## α-Ga2O3 (R-3c)
r²SCAN results
calculated derivative of the energy gap with respect to ln V: -11.14 eV
band gap pressure coefficient: 47.6 meV per GPa
calculated volume deformation potential of the minimum direct band gap: -11.81 eV

## Pb₃AsI₃ (P2₁/m)
r2SCAN+rVV10 results
calculated derivative of the energy gap with respect to ln V: 0.63 eV
band gap pressure coefficient: -27.0 meV per GPa
calculated volume deformation potential of the minimum direct band gap: 0.60 eV